Task: estimate the GW (G₀W₀@HSE06) result for Cs3ClBr2 (P-3m1).
Answer: calculated band-gap energy 7.39 eV

Q: What does hybrid DFT (HSE06) give for HfFe<sub>4</sub>Zr (#216) (under uniaxial strain of +2% in the [001] direction, other dimensions fixed)?
A: The calculated band-gap energy is 0.00 eV.

Q: What does hybrid DFT (HSE06) give for SrFeCr<sub>2</sub>O<sub>8</sub> (#164)?
A: The spin polarization near E<sub>F</sub> is -100 %.

Q: What does rev-vdW-DF2 give for LiBiS (#11) (remark: without LO-TO splitting)?
A: The highest Γ-point phonon frequency is 359 1/cm.

Q: What does SOGGA give for Pt<sub>8</sub>Zr (#139)?
A: The mean atomic volume is 15.2 Å³ per atom.

Q: What does TM give for TiHf<sub>2</sub>S<sub>5</sub>Se (#8)?
A: The orientationally averaged effective hole mass (harmonic average) is 0.295 m₀.

Task: estimate the DFT (LDA) result for Mn2Co3Ge (P-3m1).
Answer: calculated band-gap energy 0.00 eV

Q: What does DFT (LDA) give for InGaTe<sub>2</sub> (#140) (remark: doubtful: it includes the strain energy of another functional's geometry)?
A: The E<sub>f</sub> is -0.26 eV atom⁻¹.